At the at 1550 nm, r²SCAN carried to HSE06's gap by Miller's rule level, Tl3VO4 (P63) (wavelength: 1550) shows a largest effective nonlinear optical coefficient d<sub>eff</sub> under phase matching at 1550 nm of 0.00 pm/V, a NLO FOM d²/n³ (phase-matched, 1550 nm) of 0.00 pm²/V², a powder d<sub>eff</sub> (λ = 1550 nm) of 6.44 pm/V and a maximum SHG coefficient d for parallel pump and harmonic polarizations at 1550 nm of 15.46 pm/V.
According to at 1550 nm, r²SCAN carried to HSE06's gap by Miller's rule, tetragonal Ag<sub>2</sub>HgI<sub>4</sub> (wavelength: 1550) has a largest effective nonlinear optical coefficient d<sub>eff</sub> under phase matching at 1550 nm of 0.00 pm/V, a NLO FOM d²/n³ (phase-matched, 1550 nm) of 0.00 pm²/V², a powder d<sub>eff</sub> (λ = 1550 nm) of 20.00 pm/V and a maximum SHG coefficient d for parallel pump and harmonic polarizations at 1550 nm of 27.32 pm/V.
According to at 1550 nm, r²SCAN carried to HSE06's gap by Miller's rule, Na3SbS4 (I-43m) (wavelength: 1550) has a largest effective nonlinear optical coefficient d<sub>eff</sub> under phase matching at 1550 nm of 0.00 pm/V, a NLO FOM d²/n³ (phase-matched, 1550 nm) of 0.00 pm²/V², a powder d<sub>eff</sub> (λ = 1550 nm) of 9.89 pm/V and a NLO coefficient d at 1550 nm for parallel fundamental and second-harmonic polarizations in the optimum orientation of 13.51 pm/V.
At the at 1550 nm, r²SCAN carried to HSE06's gap by Miller's rule level, SrGaCl<sub>3</sub> (R3c, #161) (wavelength: 1550) shows a largest effective nonlinear optical coefficient d<sub>eff</sub> under phase matching at 1550 nm of 0.48 pm/V, a NLO FOM d²/n³ (phase-matched, 1550 nm) of 0.04 pm²/V², a powder d<sub>eff</sub> (λ = 1550 nm) of 0.43 pm/V and a NLO coefficient d at 1550 nm for parallel fundamental and second-harmonic polarizations in the optimum orientation of 0.59 pm/V.
According to at 1550 nm, r²SCAN carried to HSE06's gap by Miller's rule, LN-type ZnSnO<sub>3</sub> (wavelength: 1550) has a largest effective nonlinear optical coefficient d<sub>eff</sub> under phase matching at 1550 nm of 1.23 pm/V, a NLO FOM d²/n³ (phase-matched, 1550 nm) of 0.19 pm²/V², a powder d<sub>eff</sub> (λ = 1550 nm) of 1.12 pm/V and a NLO coefficient d at 1550 nm for parallel fundamental and second-harmonic polarizations in the optimum orientation of 1.54 pm/V.